Computed values

[r2SCAN meta-GGA] amorphous indium gallium zinc oxide with an atomic ratio of In:Ga:Zn = 1:1:4, O atom (bonded to 3 In and 1 Zn at 2.06 to 2.33 Å), no defects, quench #2 (remark: such values missed their lab check; a learned potential made the glass): ¹⁷O NMR quadrupolar coupling parameter C_Q = -2.47 MHz, asymmetry parameter of the nuclear quadrupole interaction = 0.48